Simulation summary

a 4-atom Ru cluster on α-cristobalite SiO2(101) with 4.9 single silanols per nm², lowest heaped or upright form; r2SCAN+rVV10; minimum intra-cluster Ru-Ru bond length: 2.20 Å; shortest adsorbate–O(surface) distance: 2.24 Å; net Bader charge of the cluster: 0.13 e; net Hirshfeld spin moment of the cluster: 0.0 Bohr magnetons; binding energy of the cluster to the surface, relative to the free cluster in the same frozen geometry (positive if bound): 1.98 eV
clean Si(111)-2×2 with adatoms, band of the scissor of BH2 bonded to Si (one mode per cell) at the reacting site after the step BH3(g) → BH2* + H* (at an adatom and the nearest rest atom (bare Si and bare Si)), 1.5 nm² cell; rev-vdW-DF2 (remark: the product may have lower forms); band position (harmonic approximation): 1096 cm⁻¹
amorphous InGaZnO4 (a-InGaZnO4), O atom (bonded to 2 In and 2 Ga; 3.10 Å from the defect) at an O vacancy (charge 0; the missing O was bonded to 1 Ga and 3 Zn; nearest metals Zn at 1.7 Å, Zn at 1.8 Å, Ga at 1.8 Å, Zn at 2.6 Å and In at 3.4 Å); HSE06 on r2SCAN geometries (remark: such values missed their lab check; a learned potential made the glass); ¹⁷O quadrupole coupling C_Q (eQV_zz/h): -3.47 MHz
bare C54-phase TiSi2(001), reaction MoCl5 → MoCl4* + Cl* at a full inhibitor layer of trimethoxy(propyl)silane (bound by Si(nPr)(OMe)3 → SiC5H13O2* + CH3O*; 1.3 per nm²), less one molecule per cell,, 1.57 nm² cell, gas at 10 Pa; transition-state theory on rev-vdW-DF2//r2SCAN+rVV10 (remark: not checked against measurements; from a constrained structure, not a true saddle; the product can fall back, so it assumes a further step that takes 1 s; the slab has a lower form; with estimated vibrations); log10 of net reaction events per site per second at 250 °C, disregarding competing reactions: 2.8; log10 of net reaction events per site per second at 400 °C, disregarding competing reactions: 2.6; log10 of net reaction events per site per second at 550 °C, disregarding competing reactions: 2.5